formula & symmetry & case & functional & result \\
\hline
CsGaO$_2$ & Fd$\bar{3}$m & v$_\text{O}$ (q = 0) & HSE06 & vacancy-induced change in total magnetic moment 0.00 μ_B \\
La$_3$MgN & Pm$\bar{3}$m & - & r²SCAN+rVV10 & calculated electronic band gap 0.00 eV \\
Zr9O2N4 & P-3c1 & (11-23) surface & r2SCAN & surface energy per unit area 1.88 J/m^2 \\
strontium hexagallate magnetoplumbite & - & - & r2SCAN & magnetization M 0.00 μB/atom \\